Calculated properties

At the PBE0-D3(BJ) level, gaseous BaMe2 shows a r(Ba-C) between the central atom and the ligand of 2.619 Å, an IAO partial charge of the central Ba atom of 1.78 e and a q(Ba) of the central atom from Bader analysis of 1.43 e.